Simulation summary

the reaction Hf(N(CH3)2)3(Cp)* → Hf(N(CH3)2)3* + (Cp)* on Si-terminated HfSi(210) (axes b < c < a) | rev-vdW-DF2 (remark: DFT didn't follow the whole path) | Hf-C distance in the transition state (breaking bond) 2.45 Å | magnitude of the transition state's imaginary frequency (rigid slab) 38 cm-1 | net Bader charge on the adsorbate in the transition state -0.16 e | zero-point correction to the forward barrier -0.02 eV